Simulation summary

| crystal | space group | system | method | remark | result |
|---|---|---|---|---|---|
| Ti4Ta2C4Sb3 | P-6m2 | - | r²SCAN | - | atomic volume 15.6 Å³ per atom |
| RbKPdTeO5 | P-1 | - | HSE | - | calculated VBM–CBM gap 3.63 eV |
| TiGe23N32 | P-43m | (110) surface | r²SCAN | may be polar | E_surf 2.42 J/m^2 |
| Ca6Mg23 | Fm-3m | interstitial H | GGA-PBEsol | - | binding energy E_b of one inserted H atom 0.56 eV; relaxation volume Ω_rel of an interstitial hydrogen atom -9.8 Å3; difference in total cell magnetic moment (with minus without one interstitial H atom) 0.00 μB |
| cadmium rhodium sulfide CdRh2S4 | Fd-3m | start: r²SCAN | GW (G0W0@r2SCAN) | - | calculated VBM–CBM gap 1.58 eV |
| PbTeSe3 | R3c | - | r2SCAN+rVV10 | - | shear modulus 10 GPa; Young's modulus E 26 GPa |
| Ni21B6Sb2(111) surface | Fm-3m | - | r²SCAN | on (111), nearest to Ni | activation barrier E_a for H2O(ads) dissociation calculated with the r2SCAN functional 1.13 eV; energy barrier for dissociating gaseous H2O on the surface (r²SCAN) 0.53 eV; r2SCAN dissociative adsorption energy of H2O (adjacent fragments) -0.64 eV; transition-state energy E_TS for dissociative adsorption of H2O (r²SCAN) 0.53 eV |
| Zr8O2N7 | P-3m1 | - | r²SCAN | - | enthalpy of formation -2.19 eV atom⁻¹ |
| magnesium tungsten oxide Mg3W4O16 | P-1 | - | r2SCAN+U | - | enthalpy of formation -2.30 eV atom⁻¹ |
| LaTaO4 | P2/c | - | an optimally tuned hybrid with spin-orbit coupling | - | calculated VBM–CBM gap 6.19 eV |
| calcium bismuth iodide Ca5Bi2I4 | P2/m | - | r2SCAN+rVV10 | - | enthalpy of formation -1.47 eV atom⁻¹ |
| calcium cobalt silicide CaCo2Si2 | I4/mmm | (103) facet, non-spin-polarized | r²SCAN | - | workfunction 3.85 eV |
| LuMn26Co27 intermetallic | Pm-3m | - | GGA-PBEsol | - | atomic volume 11.3 Å³ per atom |
| technetium nitride TcN | Pm-3m | (110) facet | r²SCAN | - | E_surf 1.61 J/m^2 |
| Sr3Zn3Te2O12 | Ia-3d | (100) surface | r2SCAN+rVV10 | may be polar | E_surf 1.80 J/m^2 |
| Rh3PdIn4 intermetallic | I4/mmm | - | r2SCAN+rVV10 | - | magnetic moment 0.00 μB per atom |